Calculated properties

monoclinic Ti4Pb2O9F2 [C2/m, monoclinic], neutral Va(F) center, 34-atom cell, from the pure elements by OFR2 (remark: doubtful: it includes the strain energy of another functional's geometry) → E_f 4.87 eV
tetragonal La2MgCa [P4mm, tetragonal], neutral La(Ca) center, 32-atom cell, from the pure elements by DFT-HSE06 (remark: doubtful: it includes the strain energy of another functional's geometry) → E_f -0.20 eV
monoclinic Nb5Ti5Si6 [Cm, monoclinic], neutral Va(Si) center (site 2 of 4), 48-atom cell, from the pure elements by DFT-HSE06 (remark: doubtful: it includes the strain energy of another functional's geometry) → E_f 3.92 eV
tetragonal NiV8 [I4/mmm, tetragonal], neutral Va(V) center (8-fold site), 27-atom cell, V-rich by DFT-HSE06 (remark: doubtful: it includes the strain energy of another functional's geometry) → E_f 2.93 eV
monoclinic Sn4CdMgO6 [Cm, monoclinic], neutral Va(O) center (next to 1 Mg and 3 Sn), 36-atom cell, from the pure elements by MS-PBEl (remark: doubtful: it includes the strain energy of another functional's geometry) → E_f 4.10 eV
monoclinic Au2K3RbP2 [Pm, monoclinic], neutral Au(i) center, 32-atom cell, from the pure elements by rev-vdW-DF2 (remark: doubtful: it includes the strain energy of another functional's geometry) → E_f 1.52 eV
triclinic RhMn2Se4 [P1, triclinic], neutral H(i) center, 35-atom cell, from the pure elements by DFT (LDA) (remark: doubtful: it includes the strain energy of another functional's geometry) → E_f 0.36 eV
shandite-type Tl2Pd3S2, neutral S(Tl) center (6-fold site), 28-atom cell, from the pure elements by DFT-r2SCAN → E_f 1.41 eV
Ag5Zn2Ga4 [P-1], neutral Ag vacancy (site 3 of 3), 33-atom cell, from the pure elements by DFT-PBEsol → E_f 0.68 eV
BaSrAl4 [F-43m], neutral Sr-on-Ba antisite, 24-atom cell, from the pure elements by DFT-r2SCAN → E_f -0.25 eV
cubic In4Ag9 [P-43m, cubic], neutral Va(Ag) center (site 5 of 6), 52-atom cell, Ag-rich by DFT-r2SCAN (remark: doubtful) → E_f 0.41 eV
monoclinic Al8CuMoTa [Cm, monoclinic], neutral Cu(Al) center (next to 7 Al, 3 Cu and 2 Mo), 33-atom cell, from the pure elements by r²SCAN+SOC → E_f 0.42 eV